DFT results

According to PBEsol, BaSr2Sb2 in Cmc2_1, no. 36 has a mean atomic volume of 39 Å³/atom.
At the PBEsol level, ordered Ga0.4Al0.6P0.2As0.8 in I-4m2, no. 119 shows a harmonic mean of the directional hole effective masses of 0.193 m_e.
At the PET-OMAD-S (machine-learned potential) level, ScAl4GaN6 in P3m1, no. 156 shows a shear modulus (VRH average) of 87.12 GPa, a Young's modulus (Voigt–Reuss–Hill average) of 225.4 GPa, a C11 of 320.0 GPa, a C12 of 126.3 GPa, a C13 of 108.2 GPa and a C33 of 312.4 GPa.
At the CHGNet 0.3.0 (machine-learned potential) level, CuPt-ordered GaAlAs2 in R3m (+3% uniaxial strain along [0001], other dimensions held) shows a ΔE vs. the undeformed cell of 4.637 meV per atom and a σ (uniaxial, tension positive) of 2.052 GPa.
At the PBEsol level, InAl2AsBi2 in Cm, no. 8 shows an average distance from the Bi site to its 4 nearest neighbors of 2.787 Å.
According to LDA, antiperovskite Co3SnC (spins ferromagnetic) has a net magnetization of 0.1 μ_B/atom.
According to PBE+D3(BJ), In3GaSe2S2 in P3m1 has a bulk modulus K of 29 GPa.
At the PBE+D3 level, zinc-blende BP in F-43m shows a bulk modulus K of 166 GPa. Measurements on it find a bulk modulus of 174 GPa (diamond-like).
At the PBEsol level, Ba3SeTe2 in P-6m2 (P-6m2 order with 38% unlike pairs) shows an a of 4.719 Å, a cell length c of 12.33 Å, a theoretical density of 5.212 g/cm3 and a mean nearest-neighbour distance of 3.395 Å.
According to PBE, Cd2AsCl in P3m1, no. 156 has an a of 4.492 Å, a cell length c of 7.044 Å, a theoretical density of 4.522 g/cm3, a mean nearest-neighbour distance of 2.643 Å, a shortest As nearest-neighbour distance of 2.568 Å and a longest As–X distance (X = first-shell neighbor) of 2.604 Å.
At the MS2 level, TiRu3Al6 in Amm2, no. 38 (at 20 GPa) shows a N(E) within ~0.2 eV of EF of 0.335 states/eV per atom.
At the PBE level, Y2O2Te in I4/mmm, no. 139 shows a ΔHf of -3.0 eV per atom.
According to PBEsol, CsGaOSe in Pmm2, no. 25 (at 4 GPa) has a longest O–X distance (X = first-shell neighbor) of 1.922 Å and a dilatation ΔV/V of -8.124 %.
At the r2SCAN level, a two-dimensional crystal of Hf2ZrS2Se4 (+0.75% uniaxial strain in its plane, at right angles to a shortest lattice vector) (remark: doubtful) shows an electron affinity (EA) of 5.0 eV.
At the PBE+D3(BJ) level, W2MoS3Se3 in Cm, no. 8 (-0.75% biaxial strain in the (001) plane) shows a mean atomic volume of 18 Å³/atom.
At the PBEsol level, Ag5NiSn2 in Pmmn, no. 59 (+1.6% biaxial strain in the (100) plane, other dimensions held) shows a N(E) within ~0.4 eV of EF of 0.401 states/eV per atom, a ΔE vs. the undeformed cell of 5.935 meV per atom and a mean biaxial stress (tension positive) of 3.366 GPa.
At the PBEsol level, ZrVMn in Imma, no. 74 (on the lattice of ZrNbMn) (remark: doubtful) shows a net magnetization of 0.1 μ_B/atom.
According to r2SCAN, ordered Ta0.4Nb0.6C in Immm, no. 71 (-0.75% uniaxial strain along [100]) has a mean atomic volume of 11 Å³/atom.
According to PBEsol, BaCaTi2O6 in P4/mmm (+3% biaxial strain in the (001) plane) has a computed band-gap energy of 1.6 eV.
At the PET-OMat-S (machine-learned potential) level, NbSiC2 in R3m, no. 160 (remark: without LO-TO splitting) shows a maximum zone-center phonon frequency (no LO-TO splitting) of 702 cm^-1.
At the HSEsol level, InGaO3 in R32, no. 155 shows a computed band-gap energy of 3.3 eV. In the lab, InGaO3 (β-Ga2O3 type, C2/m) shows a band gap of 3.3 eV (approximate).
At the AM05 level, Ga2O3 in R3m (remark: without LO-TO splitting) shows a maximum zone-center phonon frequency (no LO-TO splitting) of 677 cm^-1. Experiment gives Ga2O3 (β, C2/m) a highest zone-centre phonon of 763 cm⁻¹ (298 K, Ag(10), highest Raman-active mode).
According to PBEsol, ordered PbSe0.5Te0.5 in R-3m, no. 166 (remark: doubtful) has a harmonic mean of the directional hole effective masses of 0.103 m_e.
According to PBEsol, Si8C5Ge3 in Cm, no. 8 (-1.2% uniaxial strain along [001]) has a mean atomic volume of 14 Å³/atom.